Y$_{11}$Pt$_4$Ga$_9$ intermetallic (Cmmm, orthorhombic); r2SCAN meta-GGA; plasma energy ħω_p 2.99 eV; Fermi velocity v$_F$ (rms) 3.78 ×10⁵ m/s; ρ$_{0λ}$ product 24.1 ×10⁻¹⁶ Ω m²; minimum plasma frequency 2.12 eV; largest principal value of ω$_p$ 4.22 eV; ρλ product along the best axis 12.8 ×10⁻¹⁶ Ω m²
LaAu2Al2 (P4/nmm); r2SCAN meta-GGA; plasma energy ħω_p 4.87 eV; Fermi velocity v$_F$ (rms) 5.93 ×10⁵ m/s; ρ$_{0λ}$ product 13.1 ×10⁻¹⁶ Ω m²; minimum plasma frequency 3.65 eV; largest principal value of ω$_p$ 5.38 eV; ρλ product along the best axis 11.0 ×10⁻¹⁶ Ω m²
La$_7$CoPt$_4$ intermetallic (Cm, monoclinic); r2SCAN meta-GGA; plasma energy ħω_p 2.23 eV; Fermi velocity v$_F$ (rms) 2.80 ×10⁵ m/s; ρ$_{0λ}$ product 29.6 ×10⁻¹⁶ Ω m²; minimum plasma frequency 2.06 eV; largest principal value of ω$_p$ 2.35 eV; ρλ product along the best axis 26.8 ×10⁻¹⁶ Ω m²
Sc$_4$Zn$_2$In$_5$ intermetallic (P2/m, monoclinic); r2SCAN meta-GGA; plasma energy ħω_p 3.78 eV; Fermi velocity v$_F$ (rms) 4.38 ×10⁵ m/s; ρ$_{0λ}$ product 16.1 ×10⁻¹⁶ Ω m²; minimum plasma frequency 2.99 eV; largest principal value of ω$_p$ 4.67 eV; ρλ product along the best axis 11.5 ×10⁻¹⁶ Ω m²
MgIr$_2$Ga intermetallic (Fm$\bar{3}$m, cubic); r2SCAN meta-GGA; plasma energy ħω_p 7.12 eV; Fermi velocity v$_F$ (rms) 10.9 ×10⁵ m/s; ρ$_{0λ}$ product 10.7 ×10⁻¹⁶ Ω m²
CoPtAl$_2$ intermetallic (P4/mmm, tetragonal); r2SCAN meta-GGA; plasma energy ħω_p 6.21 eV; Fermi velocity v$_F$ (rms) 8.47 ×10⁵ m/s; ρ$_{0λ}$ product 11.1 ×10⁻¹⁶ Ω m²; minimum plasma frequency 5.42 eV; largest principal value of ω$_p$ 6.57 eV; ρλ product along the best axis 9.90 ×10⁻¹⁶ Ω m²
Hf$_2$ZrNi$_2$Rh$_2$As$_4$ (Pm, monoclinic); r2SCAN meta-GGA; plasma energy ħω_p 2.06 eV; Fermi velocity v$_F$ (rms) 2.02 ×10⁵ m/s; ρ$_{0λ}$ product 25.9 ×10⁻¹⁶ Ω m²; minimum plasma frequency 1.33 eV; largest principal value of ω$_p$ 2.59 eV; ρλ product along the best axis 17.4 ×10⁻¹⁶ Ω m²
YPtCuGe$_2$ (yttrium platinum copper germanide) (I$\bar{4}$m2, tetragonal); r2SCAN meta-GGA; plasma energy ħω_p 5.24 eV; Fermi velocity v$_F$ (rms) 7.52 ×10⁵ m/s; ρ$_{0λ}$ product 13.8 ×10⁻¹⁶ Ω m²; minimum plasma frequency 4.67 eV; largest principal value of ω$_p$ 6.23 eV; ρλ product along the best axis 9.82 ×10⁻¹⁶ Ω m²
dinickel germanide (P$\bar{1}$, triclinic); r2SCAN meta-GGA; plasma energy ħω_p 4.24 eV; Fermi velocity v$_F$ (rms) 4.62 ×10⁵ m/s; ρ$_{0λ}$ product 13.4 ×10⁻¹⁶ Ω m²; minimum plasma frequency 3.20 eV; largest principal value of ω$_p$ 4.98 eV; ρλ product along the best axis 10.3 ×10⁻¹⁶ Ω m²
Ce$_8$CN$_3$Cl$_4$ (R$\bar{3}$m, rhombohedral); r2SCAN meta-GGA; plasma energy ħω_p 1.52 eV; Fermi velocity v$_F$ (rms) 1.58 ×10⁵ m/s; ρ$_{0λ}$ product 41.0 ×10⁻¹⁶ Ω m²; minimum plasma frequency 1.02 eV; largest principal value of ω$_p$ 1.72 eV; ρλ product along the best axis 36.0 ×10⁻¹⁶ Ω m²
Y$_4$Ir$_3$Pd intermetallic (P4/mmm, tetragonal); r2SCAN meta-GGA; plasma energy ħω_p 4.84 eV; Fermi velocity v$_F$ (rms) 6.42 ×10⁵ m/s; ρ$_{0λ}$ product 15.2 ×10⁻¹⁶ Ω m²; minimum plasma frequency 4.62 eV; largest principal value of ω$_p$ 5.26 eV; ρλ product along the best axis 12.4 ×10⁻¹⁶ Ω m²
ThCd$_3$ intermetallic (P6$_3$/mmc, hexagonal); r2SCAN meta-GGA; plasma energy ħω_p 3.53 eV; Fermi velocity v$_F$ (rms) 5.16 ×10⁵ m/s; ρ$_{0λ}$ product 21.6 ×10⁻¹⁶ Ω m²; minimum plasma frequency 3.48 eV; largest principal value of ω$_p$ 3.55 eV; ρλ product along the best axis 21.5 ×10⁻¹⁶ Ω m²
Pd5HgP (P4/mmm); r2SCAN meta-GGA; plasma energy ħω_p 4.79 eV; Fermi velocity v$_F$ (rms) 6.25 ×10⁵ m/s; ρ$_{0λ}$ product 14.1 ×10⁻¹⁶ Ω m²; minimum plasma frequency 4.74 eV; largest principal value of ω$_p$ 4.82 eV; ρλ product along the best axis 13.0 ×10⁻¹⁶ Ω m²
Y$_2$ScRu intermetallic (Pnma, orthorhombic); r2SCAN meta-GGA; plasma energy ħω_p 1.71 eV; Fermi velocity v$_F$ (rms) 2.27 ×10⁵ m/s; ρ$_{0λ}$ product 41.3 ×10⁻¹⁶ Ω m²; minimum plasma frequency 1.66 eV; largest principal value of ω$_p$ 1.75 eV; ρλ product along the best axis 40.1 ×10⁻¹⁶ Ω m²
Pd$_5$S$_2$ (palladium sulfide) (C2/c, monoclinic); r2SCAN meta-GGA; plasma energy ħω_p 2.62 eV; Fermi velocity v$_F$ (rms) 2.73 ×10⁵ m/s; ρ$_{0λ}$ product 21.4 ×10⁻¹⁶ Ω m²; minimum plasma frequency 2.20 eV; largest principal value of ω$_p$ 2.94 eV; ρλ product along the best axis 17.2 ×10⁻¹⁶ Ω m²
La$_2$H$_5$ (lanthanum hydride) (I4$_1$/amd, tetragonal); r2SCAN meta-GGA; plasma energy ħω_p 2.30 eV; Fermi velocity v$_F$ (rms) 3.90 ×10⁵ m/s; ρ$_{0λ}$ product 39.5 ×10⁻¹⁶ Ω m²; minimum plasma frequency 1.85 eV; largest principal value of ω$_p$ 3.00 eV; ρλ product along the best axis 27.6 ×10⁻¹⁶ Ω m²
ScCu$_2$Au$_8$ intermetallic (C2/m, monoclinic); r2SCAN meta-GGA; plasma energy ħω_p 4.88 eV; Fermi velocity v$_F$ (rms) 7.38 ×10⁵ m/s; ρ$_{0λ}$ product 16.2 ×10⁻¹⁶ Ω m²; minimum plasma frequency 4.61 eV; largest principal value of ω$_p$ 5.15 eV; ρλ product along the best axis 14.6 ×10⁻¹⁶ Ω m²
MgRu$_2$Si (magnesium ruthenium silicide) (Fm$\bar{3}$m, cubic); r2SCAN meta-GGA; plasma energy ħω_p 7.45 eV; Fermi velocity v$_F$ (rms) 5.95 ×10⁵ m/s; ρ$_{0λ}$ product 5.77 ×10⁻¹⁶ Ω m²
Ba5Ga2Ge7 (C2/m); r2SCAN meta-GGA; plasma energy ħω_p 1.40 eV; Fermi velocity v$_F$ (rms) 2.65 ×10⁵ m/s; ρ$_{0λ}$ product 72.1 ×10⁻¹⁶ Ω m²; minimum plasma frequency 1.20 eV; largest principal value of ω$_p$ 1.66 eV; ρλ product along the best axis 57.5 ×10⁻¹⁶ Ω m²
Nb$_2$MnRu intermetallic (P4/mmm, tetragonal); r2SCAN meta-GGA; plasma energy ħω_p 4.41 eV; Fermi velocity v$_F$ (rms) 4.47 ×10⁵ m/s; ρ$_{0λ}$ product 12.5 ×10⁻¹⁶ Ω m²; minimum plasma frequency 3.59 eV; largest principal value of ω$_p$ 4.77 eV; ρλ product along the best axis 10.9 ×10⁻¹⁶ Ω m²
La$_4$RuPd$_3$ intermetallic (Pmm2, orthorhombic); r2SCAN meta-GGA; plasma energy ħω_p 3.63 eV; Fermi velocity v$_F$ (rms) 4.47 ×10⁵ m/s; ρ$_{0λ}$ product 17.4 ×10⁻¹⁶ Ω m²; minimum plasma frequency 3.16 eV; largest principal value of ω$_p$ 4.01 eV; ρλ product along the best axis 15.0 ×10⁻¹⁶ Ω m²
LaHfRh2 (Cmcm); r2SCAN meta-GGA; plasma energy ħω_p 4.03 eV; Fermi velocity v$_F$ (rms) 4.69 ×10⁵ m/s; ρ$_{0λ}$ product 15.1 ×10⁻¹⁶ Ω m²; minimum plasma frequency 2.25 eV; largest principal value of ω$_p$ 5.00 eV; ρλ product along the best axis 10.6 ×10⁻¹⁶ Ω m²
LaMgPd$_4$Zn$_2$ intermetallic (R$\bar{3}$m, rhombohedral); r2SCAN meta-GGA; plasma energy ħω_p 4.71 eV; Fermi velocity v$_F$ (rms) 5.62 ×10⁵ m/s; ρ$_{0λ}$ product 13.7 ×10⁻¹⁶ Ω m²; minimum plasma frequency 4.38 eV; largest principal value of ω$_p$ 4.87 eV; ρλ product along the best axis 12.9 ×10⁻¹⁶ Ω m²
Y2Ni3PdGe4 (P-4m2); r2SCAN meta-GGA; plasma energy ħω_p 4.66 eV; Fermi velocity v$_F$ (rms) 5.08 ×10⁵ m/s; ρ$_{0λ}$ product 12.1 ×10⁻¹⁶ Ω m²; minimum plasma frequency 3.73 eV; largest principal value of ω$_p$ 5.06 eV; ρλ product along the best axis 10.2 ×10⁻¹⁶ Ω m²